Calculated properties

Compound; Space group; Case; Theory; Remark; Result
gas-phase conversion of Hf(CH₃O)₄ to Hf(NH₂NH)(CH₃O)₃ via protonolysis by N₂H₄ with release of CH₃OH; -; -; transition-state theory with Eckart tunneling on PBE0-D3(BJ)//ωB97X-D3(BJ); the same calculation in ωB97M-V missed its lab check on rates; "log10 rate constant (cm3 molecule-1 s-1, 100 °C, high-P limit) -15.3; log10 rate constant (cm3 molecule-1 s-1, 200 °C, high-P limit) -15.0; log10 rate constant (cm3 molecule-1 s-1, 300 °C, high-P limit) -14.7; log10 rate constant (cm3 molecule-1 s-1, 400 °C, high-P limit) -14.5"
amorphous In-Ga-O with In:Ga = 3:1; -; In atom (bonded to 6 O at 2.09 to 2.36 Å), defect-free, quenched sample 8; r2SCAN with semicore states; "such values missed their lab check, which had only other elements; a learned potential made the glass"; ¹¹⁵In nuclear quadrupole coupling constant (C_Q) -227 MHz
polar Pca2₁ Hf₀.₅Zr₀.₅O₂ with cation-site fractions of 3.12% Mg and 6.25% Ta; -; stress-free, one quasi-random Zr15Hf14Ta2MgO64 cell, uniform polarization reversal with the polar and spacer layers swapping roles; r2SCAN meta-GGA; not checked against measurements; "ΔE between final and initial polarization states, E_final − E_initial, with dopants kept on their original sites -1.1 meV per formula unit; spontaneous polarization P_s (half the switched charge along c) 51.5 μC cm⁻²"
gas-phase addition Mo((CH3)3CN)2Cl2 + SiH4 → MoH(SiH3NC(CH3)3)((CH3)3CN)Cl2; -; -; ωB97M-V//ωB97X-D3(BJ); not checked against measurements; "ΔH of reaction at 298 K -26.2 kJ mol⁻¹; free enthalpy of reaction Δ_rG at 100 °C and 1 bar 32.5 kJ mol⁻¹; free enthalpy of reaction Δ_rG at 200 °C and 1 bar 48.1 kJ mol⁻¹; free enthalpy of reaction Δ_rG at 300 °C and 1 bar 63.5 kJ mol⁻¹; free enthalpy of reaction Δ_rG at 400 °C and 1 bar 78.7 kJ mol⁻¹"
gas-phase ligand exchange between Sb(N(CH₃)₂)3 and BH₃ yielding SbH(N(CH₃)₂)2 and BH₂N(CH₃)₂; -; -; transition-state theory with Eckart tunneling on PBE0-D3(BJ)//ωB97X-D3(BJ); "not checked against measurements; in ωB97M-V at 300 °C it's limited by collisions, so only an upper bound; overstated, as the saddle lies below the reactants"; "log10 rate constant (cm3 molecule-1 s-1, 100 °C, high-P limit) -9.2; log10 rate constant (cm3 molecule-1 s-1, 200 °C, high-P limit) -9.2; log10 rate constant (cm3 molecule-1 s-1, 300 °C, high-P limit) -9.1; log10 rate constant (cm3 molecule-1 s-1, 400 °C, high-P limit) -9.1"
reaction Ni(EtCp)2* → Ni(cyclo[C(CHCH3)CHCHCHCH])(EtCp)* + H* on Al/Ni-terminated NiAl(110) precovered with 1.8 CH3CH(CH2)CH3 per nm²; -; 1.64 nm² cell; RPBE//rev-vdW-DF2; the reactant is unbound in this method, so this means little; forward activation barrier from the adsorbed reactant 0.92 eV
thermal ALD of Ir on Ir(111) from IrCl3, then SiH(CH3)3; -; doses: 10 Pa for 2 s then 100 Pa for 10 s, with 5 s purges; a mean-field microkinetic model on r2SCAN+rVV10//rev-vdW-DF2 (worse than guessing on published processes); "this model missed its lab check; no growth of Ir, with solid C favoured; that may be false, as this functional puts deposition too far uphill"; net Ir gain per ALD cycle at a substrate temperature of 400 °C 0.0069 atoms/nm²
Ta; Im-3m; B migration by the interstitial mechanism; r2SCAN meta-GGA; this method missed its lab check on diffusivities; "migration energy for three-dimensional diffusion excluding zero-point energy 1.02 eV; E_m (3D diffusion, with ZPE) 0.99 eV"
amorphous Ga-Zn-O with Ga:Zn = 2:1; -; O atom (neighbours Ga at 1.89 Å (which has 4 O), Ga at 1.91 Å (4 O), Ga at 1.92 Å (4 O), Zn at 2.41 Å (4 O)), defect-free, quenched sample 7, 1 eV broadening, energy scale calibrated to ZnO's measured peak; r2SCAN with half a core hole; "not checked against measurements; a learned potential made the glass"; "O K-edge XANES peak height (absolute cross section, peak 1 of 3) 1.72 Mb; O K-edge absorption cross section at the 2nd of 3 peaks 1.33 Mb; peak absorption cross section σ_peak at the oxygen K edge (3rd peak out of 3) 0.74 Mb"
reaction TiCpCl3* → TiCl3* + (Cp)* on Al-terminated γ-TiAl(110) precovered with 7.3 CH3 per nm²; -; 1.37 nm² cell; rev-vdW-DF2; "this method missed its lab check on clean surfaces' barriers; the saddle has no imaginary mode on a rigid slab; the surface itself rearranges; the program warned about an electronic state; counts from the reactant's rearranged layer; a lower path may have been missed; DFT didn't follow the whole path"; energy of the activated complex relative to the reactant in the gas phase 0.76 eV
(101) surface of α-cristobalite SiO₂ with a single-silanol density of 4.9 nm⁻²; -; etch step (*NH)Si(CH3)3 + HF(g) → *NH2 + SiF(CH3)3(g) (HF breaking the last Si-N back bond), 1.63 nm² cell; transition-state theory on HSE06-D3(BJ)//r2SCAN+rVV10 with a CCSD(T) cluster correction; "r2SCAN+rVV10 missed its lab check on barriers; a higher saddle may lie on the way; the saddle covers only a later part of the step; this method's largest rise lies between other states"; "log10 k (k in s⁻¹, reaction from the adsorbed state, 25 °C) 3.3; log10 k (k in s⁻¹, reaction from the adsorbed state, 250 °C) 7.3; log10 k (k in s⁻¹, reaction from the adsorbed state, 600 °C) 9.5"
sinoite (disilicon dinitride oxide); -; Sc dopant on a Si site, in its lowest form at each charge; HSE06 hybrid DFT; not checked against measurements; "change in charged-state formation energy at E_F = VBM, q = -1, hydrostatic ΔV/V = -1.5% 194 meV; change in charged-state formation energy at E_F = VBM, q = -1, hydrostatic ΔV/V = +1.5% -206 meV; strain-induced shift in formation energy under -2% in-plane biaxial strain on (001), q = -1, E_F = E_VBM 451 meV; strain-induced shift in formation energy under +2% in-plane biaxial strain on (001), q = -1, E_F = E_VBM -561 meV; change in defect formation energy at -1% strain under uniaxial stress along [100], charge state -1, Fermi level at the VBM 133 meV; change in defect formation energy at +1% strain under uniaxial stress along [100], charge state -1, Fermi level at the VBM -146 meV"
α-aluminum(III) oxide; No. 167; Co dopant on an Al site, net spin 1 μB at charge +1 and 0 μB at charge 0; HISS; -; "mass-weighted atomic displacement between the relaxed +1 and 0 charge states 0.82 amu^½ Å; maximum displacement of any atom between the q = +1 and q = 0 geometries 0.06 Å"
wurtzite Al₀.₆₇Sc₀.₃₃N(0001) capacitor with short-circuited Pt(111) electrodes; -; 8 cation planes thick, ordered alloy with zigzag chains of the rarer cation, fcc Pt strained to fit the film, abrupt single-domain model, polarized from bottom to top, with one added N atom in the layer of cation plane 3 from the bottom, one per 55 Å², neutral cell; PBEsol on r2SCAN+rVV10 geometries; not checked against measurements; energy to add one N relative to N₂ at 0 K, uncorrected 2.77 eV
individual Bi adatom on the (2×1) reconstruction of Si(100) with all dimer atoms singly H-terminated; -; -; DFT (PBEsol); the same calculation in r2SCAN+rVV10 missed its lab check on barriers; hopping barrier along the easiest diffusion direction 1.566 eV
Ti₂AlC; No. 194; P bound to the Ti vacancy, P next to 5 Ti and 7 Al, one Al atom moved from its own site to a site of Ti, including the vacancy's formation, P taken from PH3 with release of H2, removed Ti referred to the pure element; r2SCAN meta-GGA; not checked against measurements; "energy of solution ΔE_sol (ZPE not included) 1.26 eV; solution energy E_sol including zero-point energy 1.05 eV"